First-principles data

rVV10 gives 2H-CdI2 (P-3m1) a density of 5.550 g/cm³, a mean distance to the nearest neighbour of 3.043 Å, a lattice constant a of 4.312 Å, a lattice constant c of 6.804 Å and a shortest distance from Cd to another atom of 3.043 Å. Experiment gives CdI2 (P-3m1) a density of 5.67 g/cm³ (α (C6)) and a = 4.24, c = 6.835 Å (α (C6)).
GW (G0W0@PBE) gives K2ClBr (P4/mmm) (at 4.5 GPa) a theoretical smallest direct gap of 7.713 eV.
PBE predicts that a 2D form of GeSe has a theoretical band gap of 1.1 eV.
PBEsol predicts that Pb2HfTaO6 (Fm-3m) has an energy of formation of -2.4 eV/atom.
optB88-vdW predicts that tetragonal MnFe$_3$ (P4/mmm, No. 123) ((100) in-plane biaxial strain of +2%) has a density of states within about 0.2 eV of the Fermi level of 1.026 states/eV per atom, a mean Fermi velocity of 2.552 10⁵ m/s, a spin polarisation near the Fermi level of 38.91 % and a largest spin moment on one atom of 2.268 μB.
PBEsol predicts that CsNiCl3-type CsCdBr$_3$ has a lattice constant a of 7.619 Å, a lattice constant c of 6.705 Å, a density of 4.779 g/cm³, a mean distance to the nearest neighbour of 2.977 Å, a shortest distance from Br to its first shell of neighbours of 2.769 Å and a longest distance from Br to its first shell of neighbours of 2.769 Å. When CsCdBr3 (P63/mmc) is measured, a = 7.681, c = 6.726 Å (hexagonal) and the density is 4.77 g/cm³ (hexagonal).
LDA gives monoclinic MoSeO$_4$ (P2/m, No. 10) a density of states within about 0.4 eV of the Fermi level of 0.454 states/eV per atom and a largest spin moment on one atom of 0.916 μB.
r2SCAN gives trigonal Ir$_3$Co$_7$ (P3m1, No. 156) (5 GPa) a lattice constant a of 2.608 Å, a lattice constant c of 20.23 Å, a density of 13.78 g/cm³, a mean distance to the nearest neighbour of 2.475 Å, a shortest distance from Co to its first shell of neighbours of 2.405 Å and a longest distance from Co to its first shell of neighbours of 2.608 Å.
HSEsol predicts that rhombohedral ScYO$_3$ (R3c, No. 161) (constrained to the ScBiO$_3$ lattice) has a theoretical smallest direct gap of 5.661 eV.
PBE gives orthorhombic LuScO$_3$ (Pnma, No. 62) (constrained to the GdScO$_3$ lattice) a theoretical smallest direct gap of 4.372 eV.
PBEsol gives triclinic Si$_2$As$_3$PO$_{14}$ (P1, No. 1) ((001) in-plane biaxial strain of -1%) a hole mass (harmonic mean over directions) of 2.429 m_e, an energy relative to the unstrained cell of 2.237 meV/atom and a mean in-plane stress, positive in tension of -3.083 GPa.
PBE predicts that tetragonal Ba$_2$Cd$_2$BiAsF$_2$ (P4mm, No. 99) (+1% biaxial strain parallel to (001), zero out-of-plane strain) has a hole mass (harmonic mean over directions) of 0.244 m_e, an energy relative to the unstrained cell of 1.605 meV/atom and a mean in-plane stress, positive in tension of 0.974 GPa.